Formula  Space group  Case  Functional  Remark  Highest phonon wavenumber at q = 0 (without LO–TO splitting) [1/cm]
C6H2B2Cl2O4  P-1  at 4 GPa  HSE06+D3(BJ)  without LO-TO splitting  3323
Ag3La2Pd  Pmm2, orthorhombic  -  SevenNet-0 (machine-learned potential)  without LO-TO splitting  163